We ran r²SCAN on Sc₂CoGa [P4/mmm, no. 123] and found that its density of states within about 0.4 eV of the Fermi energy is 0.438 states/eV per atom, its spin polarisation of the electronic states near the Fermi level is 19.16 % and its max. atomic spin moment m_s is 1.486 μ_B. When Ba₂SeH₂ [I4/mmm, no. 139] (using the Sr₂SeH₂ cell parameters) is calculated with PBEsol, the theoretical bandgap is 1.7 eV. We ran PET-MAD-S 1.6+D3(BJ) (machine-learned potential) on ordered ZnSe₀.₅Te₀.₅ [P3m1, no. 156] and found that its lowest zone-center optical phonon frequency (negative if imaginary) is 29.64 cm-1. We ran RPA@r2SCAN on KAgO [P4/nmm, no. 129] and found that its formation energy from the elements is -0.6 eV/atom. We ran PBEsol on HgAlSbTe [R3m] and found that its single-crystal elastic constant C33 is 89.83 GPa, its single-crystal elastic constant C44 is 18.77 GPa, its Poisson's ratio (Voigt–Reuss–Hill average) is 0.310, its polycrystalline P-wave velocity is 3.460 km s⁻¹, its v_t (polycrystal) is 1.815 km s⁻¹ and its Debye temperature from elastic constants is 191.2 K. We ran r²SCAN on NiPt2Au9 [C2/m] (+3% biaxial strain in the (001) plane, other dimensions held) and found that its lowest zone-center optical phonon frequency (negative if imaginary) is 33.90 cm-1. When HfSnSSe₃ [P3m1, no. 156] (under 1.5 GPa) is calculated with r2SCAN+rVV10 (remark: without LO-TO splitting), the highest optical phonon frequency at Γ is 305 cm-1. When HfCu [P4/nmm, no. 129] is calculated with HISS, the lowest zone-center optical phonon frequency (negative if imaginary) is 128.0 cm-1. We ran PET-OMat-S (machine-learned potential) on Co₂CuAl₃ [Cmmm, no. 65] and found that its lowest zone-center optical phonon frequency (negative if imaginary) is 83.90 cm-1. We ran SevenNet-0 (machine-learned potential) on CaAu₂P₄ [I4/mmm, no. 139] (remark: doubtful: it relaxed to a cell whose proportions differ from the given one's by over 8%) and found that its formation energy from the elements is -0.3 eV/atom. We ran PBEsol on Pd2PtAl [P4/mmm] and found that its Debye temperature from elastic constants is 317.4 K. When Mg₂AuGaSe₄ [I-42m, no. 121] is calculated with PBEsol, the formation energy from the elements is -0.7 eV/atom.